According to rev-vdW-DF2, Al4SSe5 (space group Cm, No. 8) (remark: doubtful: it includes the strain energy of another functional's geometry) has an energy of mixing from Al2S3 and Al2Se3 in the Imm2 structure of 2.948 meV/atom.